Q: What does HSE06+D3(BJ) give for C<sub>4</sub>H<sub>4</sub>TlI<sub>3</sub>N<sub>2</sub> in P-1 (uniaxially strained by -0.75% along [010]) (remark: doubtful)?
A: The directionally averaged hole effective mass (harmonic mean) is 2.616 m₀.

Q: What does r2SCAN+D3(BJ) give for C<sub>2</sub>H<sub>6</sub>Hg in P2<sub>1</sub>/c (under an applied pressure of 0.5 GPa) (remark: doubtful)?
A: The directionally averaged hole effective mass (harmonic mean) is 1.927 m₀.

Task: estimate the GFN1-xTB (tight binding) result for 33R-silicon carbide in R3m (under an applied pressure of 12 GPa).
Answer: directionally averaged hole effective mass (harmonic mean) 0.946 m₀
When SiC (6H, P63mc) at ambient pressure is measured, the hole mass is 1 m_e (single overall value).

Q: What does DFT (r2SCAN) give for As<sub>3</sub>CdCsZn<sub>3</sub> in Pmm2 (remark: doubtful: the gap is so narrow that the bands may be inverted)?
A: The directionally averaged hole effective mass (harmonic mean) is 0.276 m₀.

Task: estimate the mBJ result for TlI-type tin monosulfide (+2% (010) biaxial strain).
Answer: directionally averaged hole effective mass (harmonic mean) 0.186 m₀
In the lab, unstrained SnS (orthorhombic, Pnma) shows a hole mass of 0.95 m_e (density-of-states).

Q: What does PBEsol+D3(BJ) give for AlGaS<sub>4</sub>Zn in I-4?
A: The directionally averaged hole effective mass (harmonic mean) is 0.730 m₀.

Q: What does TM give for Br<sub>2</sub>Cl<sub>4</sub>SeTl<sub>2</sub> in I4/mmm (+3% (001) biaxial strain)?
A: The directionally averaged hole effective mass (harmonic mean) is 1.761 m₀.

Task: estimate the DFT (r2SCAN) result for Ag2AlGaSe4 in I-4 (-1.6% biaxial strain in the (001) plane).
Answer: directionally averaged hole effective mass (harmonic mean) 0.377 m₀, strain-induced change in total energy 2.227 meV atom⁻¹ and average in-plane stress (tensile positive) -0.904 GPa